Q: What does r2SCAN+rVV10 give for the band of the rock of SiH2 bonded to Si (mixed with the wag of SiH2 bonded to Si; one mode per cell) at the reacting site after the step Si2H6(g) → Si2H5* + H* (at the two atoms of one dimer (bare Si and bare Ge)) on clean Si(001)-2×1 (2.4 nm² cell) (remark: the product may have lower forms)?
A: The harmonic wavenumber is 517 cm-1.

Task: estimate the r2SCAN+rVV10 result for the band of the O-H stretch of hydrogen-bonded OH bonded to Si (one mode per cell) at the reacting site after the step O-H* + HfCl4 → O-HfCl3* + HCl on amorphous SiO2 with 4.1 OH per nm² (1.5 nm² cell) (remark: such values missed their lab check in r2SCAN+rVV10; one small patch, and a learned potential made the glass; the product may have lower forms).
Answer: harmonic wavenumber 3530 cm-1 and harmonic wavenumber with D in place of H 2576 cm-1